Simulation summary

## Ba2 P2 Pb1 [Cmc2₁, orthorhombic], lattice fixed to that of Ba₂PbAs₂
PBEsol results
remark: doubtful: the gap is so narrow that the bands may be inverted
electron effective mass: 0.39 m_e

## La1 Lu1 O8 Ta2 [P2, monoclinic]
PBEsol results
electron effective mass: 1.99 m_e